DFT results

NbTiKO₅ (Pnma, No. 62) by r2SCAN+rVV10 => shear modulus 41 GPa, Young's modulus 106 GPa
Ba2AuSb (Fm-3m) by r2SCAN+rVV10 => shear modulus 19 GPa, Young's modulus 50 GPa
Sc2Hf5O13 (P1) by r2SCAN meta-GGA => shear modulus 91.1 GPa, Young's modulus 241 GPa
Pd₇Er₃P₄ (C2/m, No. 12) by r2SCAN meta-GGA => shear modulus 57 GPa, Young's modulus 151 GPa
GaTaHfC (R3m, No. 160) by r2SCAN meta-GGA => shear modulus 97.4 GPa, Young's modulus 247 GPa
U₂O₃Cl₄ (C2/m, No. 12) by r2SCAN+rVV10 => shear modulus 14 GPa, Young's modulus 35 GPa
Mn₂CuF₆ (Pbcn, No. 60) by r2SCAN+U => shear modulus 25 GPa, Young's modulus 68 GPa
ZnIr₅Mg₂B₂ (P4/mbm, No. 127) by DFT (PBE) => shear modulus 49.9 GPa, Young's modulus 139 GPa
WBeB (Pnma) by DFT (PBE) => shear modulus 174.5 GPa, Young's modulus 429 GPa
TiAlAc₂O₆ (I4/mmm, No. 139) by r2SCAN+U => shear modulus 89 GPa
Os₂B₃ (P6₃/mmc, No. 194) by DFT (PBE) => shear modulus 202 GPa, Young's modulus 506 GPa
W₂ZrSi₆ (I4/mmm, No. 139), spin-paired calculation by r2SCAN meta-GGA => shear modulus 162 GPa, Young's modulus 379 GPa
ScAuMgS₃ (R3m, No. 160) by r2SCAN+rVV10 => shear modulus 13 GPa, Young's modulus 36 GPa
LiB₆ (Pm-3m, No. 221) by DFT (PBE) => shear modulus 67 GPa, Young's modulus 172 GPa
CrCoAsO₆ (P4₂nm, No. 102) by DFT (PBE) => shear modulus 118 GPa, Young's modulus 302 GPa
V₂GdB₆ (P6/mmm, No. 191) by r2SCAN meta-GGA => shear modulus 224 GPa, Young's modulus 512 GPa
double perovskite LaNaCs₂Cl₆ by r2SCAN meta-GGA => shear modulus 11 GPa, Young's modulus 27 GPa
Ag₂KGeTe₄ (I-42m, No. 121) by r2SCAN meta-GGA => shear modulus 10 GPa, Young's modulus 27 GPa
AlCuTm (P-62m, No. 189) by r2SCAN meta-GGA => shear modulus 52 GPa, Young's modulus 133 GPa
LiBO2 (Pna21) by r2SCAN meta-GGA => shear modulus 123 GPa, Young's modulus 298 GPa
Al₂Be₂MgC₃ (P-3m1, No. 164) by r2SCAN meta-GGA => shear modulus 137 GPa, Young's modulus 320 GPa
Ni₈Y (I4/mmm, No. 139) by DFT (PBE) => shear modulus 60 GPa, Young's modulus 158 GPa
full-Heusler SnPd₂Sc by DFT (PBE) => shear modulus 33.6 GPa, Young's modulus 92 GPa
InZn₂Ir₂ (I4/mmm, No. 139) by r2SCAN meta-GGA => shear modulus 80 GPa, Young's modulus 210 GPa